Simulation summary

[r2SCAN+rVV10] bare (010) face of beta-phase Ga2O3, ligand transfer O* + SF4 → O-SF3* + F*, which hands F to a top Ga atom (originally bonded to 3 O), 1.37 nm² surface cell (remark: the surface is metastable, as it has a lower form): length of the F–Ga bond formed in the reaction, in the product geometry = 1.95 angstrom, length of the S–O bond formed in the reaction, in the product geometry = 1.77 angstrom